When an H atom (neighbours Ga at 1.75 Å (which has 4 O), Zn at 1.81 Å (4 O); nearest O at 2.45 and 2.62 Å) at interstitial H (charge -1; as H on metal; nearest metals Ga at 1.8 Å, Zn at 1.8 Å, Zn at 2.8 Å, In at 2.9 Å and Ga at 3.1 Å) in amorphous In-Ga-Zn oxide (In:Ga:Zn = 1:3:2) is calculated with HSE06 on r2SCAN geometries (remark: such values missed their lab check, which had only other elements; a learned potential made the glass; usually not the lowest form at this charge), the nuclear quadrupole coupling constant C_Q of ²H is 0.035 MHz and the quadrupole asymmetry parameter η is 0.81.
We ran PBEsol on the band of the torsion of CH3 bonded to three Mo (one mode per cell) at the reacting site after the step InMe3 → InMe2* + Me* on adsorbate-free Mo(110) (1.1 nm² cell) (remark: such values missed their lab check in r2SCAN+rVV10; the product may have lower forms) and found that its band position (harmonic approximation) is 492 cm^-1.
We ran LAK on r2SCAN geometries on an O atom (bonded to 1 In and 3 Zn; 2.29 Å from the defect) at an O vacancy holding two H (charge +2; as one H on metal and a hydroxyl; the missing O was bonded to 2 Ga and 1 Zn; nearest metals Ga at 1.6 Å, Zn at 2.7 Å, Ga at 2.8 Å, Ga at 2.8 Å and Ga at 3.1 Å) in amorphous multicomponent oxide with In, Ga and Zn cations in a mole ratio of 1:2:1 (remark: such values missed their lab check; a learned potential made the glass) and found that its ¹⁷O quadrupolar coupling constant C_Q is -2.50 MHz.
We ran r2SCAN molecular dynamics on the recoil ejection of Hf from the surface of initially bare amorphous HfO2, then modified (O replaced by 2 Br: 2.5 per nm²) (kick along the outward normal to the Hf atom, which has 3 Hf-O and 4 Hf-Br bonds to the surface and lies 1.62 Å below the highest atom, 1.19 nm² cell at 0 K, one trajectory after a recoil of 12.24 eV, the departing fragment being the kicked atoms with any ligands that hung on them, less any that have broken away) (remark: may be off, as the trajectory didn't conserve energy well; a learned potential made the glass) and found that its Δz of the departing fragment at 15.48 fs is 0.54 Å, its Δz of the departing fragment at 32.93 fs is 1.06 Å, its Δz of the departing fragment at 53.93 fs is 1.52 Å, its Δz of the departing fragment at 86.93 fs is 2.01 Å, its Δz of the departing fragment at 143.93 fs is 2.50 Å and its Δz of the departing fragment at 275.92 fs is 3.03 Å.
We ran PBEsol with a finer k-mesh on r2SCAN+rVV10 geometries on a polar Pca2_1 Hf0.5Zr0.5O2(001) slab between the (110) faces of two tungsten electrodes shorted together (8 cation planes thick, ordered alloy, bcc W strained to fit the film, abrupt single-domain model, polarization counted from cubic fluorite, with Nb in place of the metal of the electrode's first plane at its top interface, at the bottom electrode) (remark: the same calculation in r2SCAN+rVV10 missed its lab check; includes any change in the interface's bonding) and found that its n-type Schottky barrier for P away from the electrode relative to P toward it is -0.53 eV.
When anatase-phase TiO2 (space group I41/amd) with 6.25% of the Ti atoms replaced by Ta (1.8×10²¹ cm⁻³) (periodic array of neutral dopants, at the undoped r2SCAN lattice, no spin-orbit coupling) is calculated with TASK on r2SCAN geometries (remark: the same calculation in HSE06 missed its lab check), the Fermi level position above the VBM is 3.608 eV, the optical (conductivity) effective mass of electrons is 1.12 m₀ and the bare free-carrier plasmon energy is 1.50 eV.
When the recoil ejection of NH2 from the surface of initially bare TiN(100), then modified (added H: 5.6 per nm²) (kick along the outward normal to the group NH2 as a whole, which has 2 N-Ti bonds to the surface and whose N lies 0.71 Å below the highest atom, 0.71 nm² cell at 0 K) is calculated with PBEsol on r2SCAN geometries (remark: not checked against measurements), the unrelaxed removal energy of neutral NH2 (all atoms fixed) is 4.29 eV.
We ran r2SCAN on a sulfur vacancy defect next to nitrogen on the sulfur site in 2H-WS2 (2H polytype, at the measured lattice, charge -1, C1 symmetry, local vibrational mode: the 3rd highest of 4) and found that its harmonic wavenumber ν̃ is 551 cm^-1 and its ν̃_harm (¹⁴N → ¹⁵N at the defect's N) is 533 cm^-1.
We ran r2SCAN ΔSCF on r2SCAN+rVV10 geometries on a C atom (bonded to H and 2 C; C-C 1.37 to 1.43 Å) of intact adsorbed Ru(EtCp)2 on pristine Si0.5Ge0.5(100) with buckled dimers in a p(2×2) arrangement (coverage 0.82 per nm²) (remark: not checked against measurements; one random arrangement of the alloy; partly dissociated, with a bond stretched by over 18%) and found that its initial-state part of the C 1s shift (relative to C bonded to H, 2 C and Ru in gaseous Ru(EtCp)2, 1.43, 1.43 and 2.18 Å from its heavy neighbours) is 0.79 eV.
When the band of the antisymmetric Si-H stretch of SiH3 bonded to Si (one mode per cell) at the reacting site after the step Si2H6(g) → Si2H5* + H* (at two bonded surface atoms (bare Si and bare Ge)) on H-terminated Si(110) (apart from the reaction site) (1.3 nm² cell) is calculated with PBEsol (remark: not checked against measurements; the product may have lower forms), the I_IR per cell (E ⊥ surface) is 0.5 km/mol.
We ran ωB97M-V/SMD//B3LYP-D4 with 12 explicit outer waters on the aqueous protolysis reaction [Au(C3H4N2)(H2O)3]³⁺ ⇄ [Au(C3H4N2)(OH)(H2O)2]²⁺ + H⁺ (ligand, in any protonation state: pyrazole) (remark: this method missed its lab check; the method's mean absolute error on like measurements is 1.6 log units) and found that its negative base-10 logarithm of the acid dissociation constant at 25 °C is -3.3 and its ΔG°_rxn(25 °C) is -18.6 kJ/mol.
When the reaction 5 Ti(N(CH3)2)2Cl2(g) + 3 SiCl4(g) + 6 H2(g) → Ti5Si3(s) + 10 CH3NCH2(g) + 22 HCl(g) is calculated with ωB97M-V with measured sublimation enthalpies and rev-vdW-DF2's formation energy of the solid (remark: this method missed its lab check), the ΔH(298 K) of reaction is 27.94 eV.
We ran HSE06 on the fluorine interstitial in ferroelectric LiNbO3 (R3c) (remark: a lower state may be missing; the guest may have taken a host atom's site; a charge may not be stable; the host's gap is unsure; this method missed its lab check) and found that its E(3+/2+) - E_VBM is 1.46 eV, its E_CBM - E(3+/2+) is 3.67 eV, its E(2+/+) - E_VBM is 1.69 eV and its E_CBM - E(2+/+) is 3.44 eV.
We ran r2SCAN ΔSCF on interstitial oxygen next to zirconium on the gallium site in monoclinic Ga2O3 (charge +1, on the Ga site with 6 O at 1.94 to 2.07 Å and the O site with 3 Ga at 1.84 to 1.94 Å, atom: Zr with 7 O at 2.04 to 2.21 Å, part of the defect) (remark: such values missed their lab check, which had only other elements) and found that its ΔE_B(Zr 3d) relative to Zr_Ga (q = +1) is -0.07 eV, its initial-state component of the Zr 3d XPS chemical shift, referenced to zirconium substituting for gallium in the +1 charge state is -0.01 eV and its final-state screening term in ΔE_B(Zr 3d) relative to Zr_Ga(q = +1) is -0.06 eV.
We ran HSE06 on r2SCAN geometries on an O atom (bonded to 3 In and 1 Zn; 3.59 Å from the defect) at an O vacancy with one H 2.9 Å away (charge -1; as H on metal; the missing O was bonded to 2 In, 1 Ga and 1 Zn; the metals nearest to the vacant site are In at 1.4 Å, Ga at 1.7 Å, In at 2.5 Å, Zn at 2.5 Å and In at 3.6 Å) in amorphous multicomponent oxide with In, Ga and Zn cations in a mole ratio of 3:1:1 (remark: such values missed their lab check; a learned potential made the glass; metals trap two of the electrons, and in HSE06 such forms are almost never as stable as charge +1; the sign means little, as η is near 1) and found that its ¹⁷O quadrupolar coupling constant C_Q is -2.76 MHz.
When monoclinic (P21/c) HfO2 with La on 12.5% of the cation sites and compensating vacancies on 3.12% of the O sites, with the dopants filling adjacent cation planes in turn, normal to the polar phase's c axis (stress-free, Hf28La4O62 cell) is calculated with LDA (remark: not checked against measurements), the average ion-clamped dielectric constant ε_∞ is 4.94.
When an O atom (neighbours Zn at 1.97 Å (which has 4 O), Zn at 2.00 Å (4 O), Zn at 2.03 Å (4 O), Zn at 2.15 Å (4 O); 2.53 Å from the defect) at an O vacancy (charge +2; the missing O was bonded to 4 Zn; nearest metals Zn at 2.2 Å, Zn at 2.4 Å, Zn at 2.5 Å, Zn at 2.8 Å and Zn at 3.5 Å) in amorphous In-Zn mixed oxide with a molar In-to-Zn ratio of 1:3 is calculated with LAK with a full core hole on r2SCAN geometries (remark: such values missed their lab check; a learned potential made the glass), the O K-edge absorption onset shift relative to the same atom without the defect is 0.01 eV and the shift in the center of gravity of the O K-edge absorption relative to the same atom without the defect is -0.04 eV.
We ran r2SCAN on a Ga atom (neighbours O at 1.83, 1.84 and 1.85 Å; H at 1.63 Å; nearest metal Ga at 3.07 Å; 1.63 Å from the defect) at an O vacancy holding one H (charge +1; as H on metal; the missing O was bonded to 1 In, 1 Ga and 2 Zn; nearest metals Ga at 1.8 Å, Zn at 2.2 Å, In at 2.5 Å, Zn at 2.9 Å and Ga at 3.2 Å) in amorphous multicomponent oxide with In, Ga and Zn cations in a mole ratio of 1:1:2 (remark: not checked against measurements; a learned potential made the glass; without the cell's charged background, about 0.2 eV higher per unit of positive charge; with the core hole its sign may differ) and found that its Ga 1s binding energy shift in the initial-state approximation, relative to the Ga mean in the pristine film is 0.38 eV and its initial-state ΔBE(Ga 1s) vs. the same atom without the defect is 0.37 eV.
When oxygen on the nitrogen site next to gallium on the aluminum site in AlN (charge 0, spin 1/2, about Cs symmetry, nucleus: Ga with 3 N at 1.96 to 1.97 Å, part of the defect and with the most spin) is calculated with PBEsol on HSE06 geometries (remark: this charge is never the stable one; the isotropic part lacks core polarization), the gallium-69 contact hyperfine constant is 2518 MHz and the anisotropic part (A∥ − a_iso)/2 of the ⁶⁹Ga hyperfine interaction is 71.9 MHz.
We ran DD-PBE0 on HSE06 geometries on lithium on the gallium site next to germanium on the gallium site in GaN (charge +1, spin 1, about C1 symmetry, nucleus: Ga with 4 N at 1.92 to 1.95 Å, 3.88 Å from the atom with the most spin) (remark: the isotropic part lacks core polarization) and found that its gallium-69 contact hyperfine constant is -50.4 MHz and its anisotropic part (A∥ − a_iso)/2 of the ⁶⁹Ga hyperfine interaction is 0.88 MHz.
When substitutional Ta on the Si site 2.8 Å below the Si/Ti-terminated C54-TiSi2(131) surface (axes a < b < c) is calculated with RPBE on rescaled rev-vdW-DF2 geometries (remark: the same calculation in rev-vdW-DF2 missed its lab check on pure metals), the ΔE_sub (Ta from Ta(s), Si to Si(s)) is 1.15 eV and the segregation energy E_seg with respect to the same type of site at a depth of 4.6 Å (negative if this site is favoured) is -0.37 eV.
We ran r2SCAN with HSE06 band edges on interstitial As in MgZn3Se4 (P-43m) (an ordered alloy) (remark: a lower state may be missing; a charge may not be stable; the host's gap may be too narrow) and found that its E(+/0) - E_VBM is 1.68 eV, its E_CBM - E(+/0) is 0.96 eV, its E(0/−) - E_VBM is 1.77 eV and its E_CBM - E(0/−) is 0.86 eV.
When a surface In atom (bonded to 5 O, and to Cl of the adsorbate; 0.8 Å below the adsorbate-free surface's top heavy atom; one of 2 alike) beside reacted SiHCl3 (split into Cl2HSi (on O) and Cl (on In)) on bare (111) slab of bixbyite-phase In2O3 (coverage 0.56 per nm²) is calculated with r2SCAN ΔSCF on r2SCAN+rVV10 geometries (remark: its lab check passed, but had no case like this; other products may be lower), the E_B(In 3d5/2) − E_B(substrate In 3d5/2) is -0.02 eV, the initial-state term of ΔE_B(In 3d5/2) relative to the substrate line is -0.14 eV and the In 3d5/2 final-state shift vs. the substrate line is 0.12 eV.
When Al(dmap)I adsorbed on Al-terminated NiAl(100) (dmap: 1-dimethylamino-2-propoxide) is calculated with rev-vdW-DF2 (remark: some starts fell apart, so it may be short-lived), the minimum Al-Al bond length between adsorbate and surface is 2.46 Å, the nearest surface Al distance from adsorbate O is 1.94 Å, the nearest surface Al distance from adsorbate I is 3.04 Å, the longest C–C bond in the adsorbed species is 1.53 Å, the r(Al–O) within the adsorbate is 1.86 Å and the r(C–O) within the adsorbate is 1.45 Å.